DFT-HSE06 run on NiAuSn8Sb10 (space group Cmmm) finished: density of states N(E) averaged over approximately E_F ± 0.4 eV = 0.453 states/eV per atom
DFT-r2SCAN run on CrCo5As (space group P4/mmm, #123), neutral v_As defect, relative to the pure elements, supercell of 28 atoms finished: formation energy E_f = 4.24 eV
DFT-PBEsol run on cobalt distannide (space group I4/mcm, #140), Ni_Co defect, substituted fraction x = 1/8 finished: ΔE_sub = -0.19 eV
MACE-MPA-0 (machine-learned potential) run on Sr2Pt4NiGe3 (space group P-4m2), neutral Ge vacancy (4-fold site), 30-atom cell, from the pure elements finished: formation energy E_f = 1.58 eV
DFT-HSE06 run on Zr4Ti7VMo4 (space group I4/mmm), middle pair (remark: doubtful: it includes the strain energy of another functional's geometry) finished: pair interaction energy (negative = attractive) = 0.028 eV
PBEsol+DMFT run on Ti2V2C3N(11-20) surface (space group R-3m, #166), 5.9 Å slab finished: computed energy gap = 0.00 eV
DFT-HSE06 run on RuPtNi2Al4 (space group P4/mmm, #123), neutral Pt_Al defect, 32-atom supercell finished: density of states N(E) averaged over approximately E_F ± 0.4 eV = 0.268 states/eV per atom
HSE06+D3(BJ) run on USeO5 (space group P21/m), sheet, 1 layer finished: effective mass of electrons = 5.32 m_e
DFT-PBEsol run on Ca2LaIr(110) surface (space group Pnma, #62), 8.9 Å slab finished: mean NN distance = 2.695 Å, film thickness t from the outermost nuclear positions = 7.667 Å, shortest nearest-neighbor distance = 2.456 Å
SG4 run on Ba2GaBi5 (space group I4mm, #107), In_Ga defect, substituted fraction x = 1/4 finished: ΔE_sub = -0.23 eV
DFT-r2SCAN run on Ga3AlP3Sb (space group Amm2, #38), neutral Ga_Al defect, 32-atom supercell finished: computed widest gap in the density of states around E_F = 0.461 eV, computed energy gap between occupied and unoccupied states = 0.461 eV
DFT-r2SCAN run on V2Ru(10-10) surface (space group P-3m1, #164), 10.7 Å slab finished: density of states N(E) averaged over approximately E_F ± 0.2 eV = 0.927 states/eV per atom
SevenNet-l3i5 (machine-learned potential) run on chalcopyrite CGSe, Hg_Ga defect, substituted fraction x = 1/8 finished: ΔE_sub = 1.28 eV
HSEsol run on CrCu8(001) surface (space group I4/mmm, #139), 3.6 Å slab (remark: doubtful) finished: spin polarisation near the Fermi level = -39.13 %
DFT-HSE06 run on La5Ga4Al(101) surface (space group P4/mmm, #123), 7.3 Å slab finished: WF = 3.27 eV
DFT-PBEsol run on Rb2NaBi (space group Cmcm, #63) finished: cell length a = 5.791 Å, b lattice parameter = 10.00 Å, cell parameter along the c axis = 11.72 Å, calculated density = 3.941 g/cm^3, mean NN distance = 3.586 Å, mean separation ⟨d⟩ between bismuth and its 3 closest neighbors = 3.339 Å